compound; symmetry; functional; result
Ce3FeInS7; P63; DFT-r2SCAN; enthalpy of formation -1.75 eV atom⁻¹
AgCu3Se3; R-3; DFT-r2SCAN; "CIELAB lightness L* 49; color coordinate a* 11; CIELAB b* -6; C*ab 13"
O4Tl3; Fd-3m; DFT-r2SCAN; "N_6s(EF) of Tl in states/(eV·Tl atom) 0.21; N_6p(EF) of Tl in states/(eV·Tl atom) 0.060; N_2p(EF) of O in states/(eV·O atom) 0.19"
CaAu8Zn2; C2/m; DFT-r2SCAN; mean interband ε″ (800–2500 nm) 55